compound, symmetry, system, theory, remark, peak thermoelectric power factor per relaxation time at 300 K [×10¹⁰ W/(m K² s)], peak thermoelectric power factor per relaxation time at 600 K [×10¹⁰ W/(m K² s)], peak thermoelectric power factor per relaxation time at 900 K [×10¹⁰ W/(m K² s)]
PdIn₆Ga₂O₈ (palladium indium gallium oxide), Fm3̄m, hole-type charge carriers, HSE06 + spin-orbit coupling, "The holes are so heavy that they may hop rather than move in bands, which the calculation assumes", 33, 42, 44